Simulation summary

Calculations on chalcopyrite CdSnP2 (I-42d) with PET-MAD-S 1.6 (machine-learned potential) yield a G_Hill of 26.21 GPa, a polycrystalline Young's modulus (Hill) of 68.82 GPa, an elastic constant C11 of 83.21 GPa, an elastic constant C12 of 50.83 GPa, an elastic constant C13 of 50.82 GPa and an elastic constant C33 of 80.22 GPa.